Simulation summary

MoO2Cl2 adsorbed on a full inhibitor layer of CF3C2H4SH (bound by CF3C2H4SH → C3H4SF3* + ½ H2; 5.6 per nm²) on bare TiN(100) (1.78 nm² cell) was studied in r²SCAN+rVV10 (remark: its electronic state is in doubt), where its closest Mo···F contact, Mo of the molecule to F of an inhibitor equals 3.16 Å, its z(Mo, precursor) − z(top heavy atom, undisturbed layer) equals 2.8 Å and its net molecular charge in the adsorbed state (Bader partitioning) equals 0.02 e.